| formula | space group | system | method | remark | result |
|---|---|---|---|---|---|
| Cd2Mg3S3Se2 | Imm2 | - | DFT (PBEsol) | - | aggregate shear-wave velocity VS 2.108 km/s; Debye temperature derived from elastic moduli 242.7 K |
| Br6CsLiSn | P312 | - | DFT (PBEsol) | - | G_Hill 4.79 GPa; Young's modulus (Voigt–Reuss–Hill average) 12.62 GPa; C11 19.96 GPa; C12 8.48 GPa; C13 7.95 GPa; C33 16.23 GPa |
| MgRh3V2 | P4/mmm | on the lattice of MgTi2Rh3 | HISS | - | net magnetic moment μ 0.61 μB/atom |
| Cs2O8IBr | I-4m2 | - | DFT (PBEsol) | - | conduction-band effective mass 0.76 m_e |
| AsCaPPd2 | I4mm | - | RPA@r2SCAN | - | heat of formation -0.78 eV/atom |
| Sc2O2S | P-3m1 | - | DFT (PBEsol) | - | computed bandgap 1.94 eV |
| AlFe | Imma | +2% biaxial strain in the (001) plane | DFT (PBEsol) | - | net magnetic moment μ 0.89 μB/atom |
| Pb2S3Zn | Immm | - | r2SCAN meta-GGA | doubtful | harmonic mean of the directional hole effective masses 0.296 m_e |